formula, system, theory, remark, result
α-cristobalite SiO₂(101) surface with 4.9 single silanol groups per nm², "band of the O-H stretch of OH bonded to Si (the higher in wavenumber of 2 such; one mode per cell) at the reacting site after the step O-H* + SiH2I2 → O-SiH2I* + HI, 1.6 nm² cell", PBEsol, "not checked against measurements; the product may have lower forms; rough, from few k-points", "infrared intensity (per cell, summed over both in-plane directions) 1.8 km/mol"
"otherwise H-covered Si(001)-2×1, with its top layer of Ge", "band of the twist of BH2 bonded to two Ge (mixed with the wag of H bonded to B and Ge; one mode per cell) at the reacting site after the step B2H6(g) → BH3* + BH3(g) (at the two atoms of one dimer (bare Ge and bare Ge)), 2.4 nm² cell", rev-vdW-DF2, not checked against measurements; the product may have lower forms, "infrared intensity (per cell, field normal to the surface) 0.0 km/mol"
β-Si₃N₄(0001) with 6.0 NH₂/nm² and 6.0 NH/nm², "band of the N-H stretch of hydrogen-bonded NH2 bonded to two Si (the higher in wavenumber of 2 such; one mode per cell) at the reacting site after the step N-H* + MoCl5 → N-MoCl4* + HCl, 1.5 nm² cell", PBEsol, not checked against measurements; the product may have lower forms, "infrared intensity (per cell, field normal to the surface) 120 km/mol"